First-principles data

With PBEsol, we obtain for the band of the antisymmetric Si-Cl stretch of Cl bonded to Si (one mode per cell) at the reacting site after the step SiH2Cl2(g) → SiHCl2* + H* (at the two atoms of one dimer (bare Si and bare Si)) on clean Si(001)-2×1 (2.4 nm² cell) (remark: not checked against measurements; the product may have lower forms; rough, from few k-points) an absolute IR intensity A per cell (E ∥ surface, both directions summed) of 120 km/mol.